Task: estimate the PBEsol result for the (110) surface of orthorhombic ZrTiSi4 (F222) (film 8.6 angstroms in thickness).
Answer: density of states N(E) averaged over approximately EF ± 0.2 eV 0.625 states/eV per atom

Q: What does rev-vdW-DF2 give for the (110) surface of Hf3CN2 (I4/mmm) (6.9 Å film)?
A: The density of states N(E) averaged over approximately EF ± 0.2 eV is 0.229 states/eV per atom.

Task: estimate the r2SCAN result for the (001) surface of ullmannite (nickel antimonide sulfide) (film 8.8 angstroms in thickness).
Answer: density of states N(E) averaged over approximately EF ± 0.2 eV 0.430 states/eV per atom

Task: estimate the PBE result for the (100) surface of monoclinic CaYAgGe (C2/m) (film 5.5 angstroms in thickness).
Answer: density of states N(E) averaged over approximately EF ± 0.2 eV 0.639 states/eV per atom

Task: estimate the PBE result for the (100) surface of tetragonal Sc2Ni2Sn (P4/mbm) (film 10.7 angstroms in thickness).
Answer: density of states N(E) averaged over approximately EF ± 0.2 eV 0.577 states/eV per atom

Task: estimate the PBEsol result for monoclinic PdPb2Sn2 (P2/c) (remark: doubtful).
Answer: density of states N(E) averaged over approximately EF ± 0.2 eV 0.409 states/eV per atom

Task: estimate the BLYP result for the (111) surface of cubic molybdenum (Im-3m) (film 4.5 angstroms in thickness) (remark: doubtful).
Answer: density of states N(E) averaged over approximately EF ± 0.2 eV 0.792 states/eV per atom

Q: What does PBEsol give for ZnTi4As4Se (I4/mmm)?
A: The density of states N(E) averaged over approximately EF ± 0.2 eV is 0.808 states/eV per atom.

Q: What does optB86b-vdW give for a (001)-oriented film of cobalt monoaluminide (~12 Å thick, indexed on the ordered crystal's axes, outermost Al replaced by Ag)?
A: The density of states N(E) averaged over approximately EF ± 0.2 eV is 0.942 states/eV per atom, the near-EF spin polarization is -46.46 % and the highest spin magnetic moment among all atomic sites is 1.297 Bohr magnetons.

Q: What does PBEsol give for the (100) surface of orthorhombic Hf2CSi (Imm2) (film 7.7 angstroms in thickness)?
A: The density of states N(E) averaged over approximately EF ± 0.2 eV is 0.747 states/eV per atom.

Task: estimate the WC result for the (110) surface of antifluorite dimagnesium stannide (Fm-3m) (film 11.9 angstroms in thickness) (remark: doubtful).
Answer: density of states N(E) averaged over approximately EF ± 0.2 eV 0.051 states/eV per atom

Q: What does PBEsol give for the (100) surface of tetragonal rutile vanadium(IV) oxide (film 9.1 angstroms in thickness) (remark: doubtful)?
A: The density of states N(E) averaged over approximately EF ± 0.2 eV is 0.664 states/eV per atom.

Task: estimate the PBE+D3(BJ) result for the (010) surface of AgCuAl2 (Cm) (4.4 Å film) (remark: doubtful).
Answer: density of states N(E) averaged over approximately EF ± 0.2 eV 0.334 states/eV per atom

Q: What does BLYP give for monoclinic Ni3In2Bi2 (C2/m) (remark: doubtful: it relaxed to a cell whose proportions differ from the given one's by over 8%)?
A: The density of states N(E) averaged over approximately EF ± 0.2 eV is 0.605 states/eV per atom.

Task: estimate the PBEsol result for the (100) surface of orthorhombic Re2RuPtSi2 (Pmn2_1) (film 5.9 angstroms in thickness).
Answer: density of states N(E) averaged over approximately EF ± 0.2 eV 0.651 states/eV per atom

Task: estimate the r2SCAN result for the (100) surface of monoclinic TiNbCu2 (P2/m) (film 14.4 angstroms in thickness).
Answer: density of states N(E) averaged over approximately EF ± 0.2 eV 0.906 states/eV per atom

Task: estimate the optB86b-vdW result for the (001) surface of rock-salt YSe (Fm-3m) (11.4 Å film).
Answer: density of states N(E) averaged over approximately EF ± 0.2 eV 0.509 states/eV per atom

Task: estimate the PBEsol result for orthorhombic Ag3Sn (Pmmn).
Answer: density of states N(E) averaged over approximately EF ± 0.2 eV 0.260 states/eV per atom

Q: What does PBEsol give for cubic columbium carbide (F-43m)?
A: The density of states N(E) averaged over approximately EF ± 0.2 eV is 0.493 states/eV per atom and the mean Fermi velocity ⟨vF⟩ is 5.397 10⁵ m/s.

Q: What does LDA give for SbNbSe4 (P2/m)?
A: The density of states N(E) averaged over approximately EF ± 0.2 eV is 0.215 states/eV per atom.

Task: estimate the PW91 result for hexagonal Re3Ni (P6_3/mmc).
Answer: density of states N(E) averaged over approximately EF ± 0.2 eV 0.416 states/eV per atom

Q: What does LDA give for a two-dimensional crystal of monoclinic TaMoS2Te2 (Cm) (thickness 1 layer)?
A: The density of states N(E) averaged over approximately EF ± 0.2 eV is 0.621 states/eV per atom.

Task: estimate the r2SCAN result for orthorhombic TaNbAsP (Imm2).
Answer: density of states N(E) averaged over approximately EF ± 0.2 eV 0.156 states/eV per atom

Q: What does PBE give for the (110) surface of tetragonal HfTaC2 (P4/mmm) (film 9.1 angstroms in thickness)?
A: The density of states N(E) averaged over approximately EF ± 0.2 eV is 0.224 states/eV per atom.